First-principles data

Mg in place of Ga paired with Hf in place of Ga at the 180° domain wall on (21-30) in wurtzite GaN, an IDB* with a kink every 2½ cells, whose step moves those kinks, charge 0, defect at (0.333, 0.667, 0) and (-0.667, -0.333, 0) of the non-polar parent's cell, one defect per 87 Å² of wall / r²SCAN+rVV10 / distance from Hf to its nearest bonded neighbour in the preferred domain 1.99 angstrom / Bader charge of Hf in its preferred domain 2.33 e